substrate-free Hf0.5Zr0.5O2 film with a thickness of 6 cation layers, cut parallel to the (100) plane of the polar Pca21 crystal, c as polar axis, alternating Hf and Zr planes, 1×2 cell, no passivation, 1 Ca for Hf with 1 O vacancy per cell of 51 Å², dopants in the top cation layer at the face lower in vacuum level before doping by r²SCAN+rVV10 (remark: not checked against measurements) -> Ca solution energy with rock-salt CaO as the Ca source and monoclinic HfO2 as the sink -0.182 eV per Ca, change in vacuum level difference upon doping (initially higher-E_vac face minus initially lower-E_vac face) 0.68 eV